DFT results

We ran PET-OMAD-S (machine-learned potential) on YScInN3 (space group P3m1, trigonal) ((0001) biaxial strain, ε = +1.5%) and found that its strain energy per atom is 6.565 meV/atom and its mean in-plane stress (negative in compression) is 5.432 GPa.
When Ni2AuSn (space group P4/mmm, tetragonal) ((001) biaxial strain, ε = +2.4%) is calculated with DFT-PBE, the DOS within ~0.2 eV of E_F is 0.547 states/eV per atom, the Fermi velocity averaged over the Fermi surface is 3.954 10⁵ m/s, the strain energy per atom is 3.978 meV/atom and the mean in-plane stress (negative in compression) is 1.680 GPa.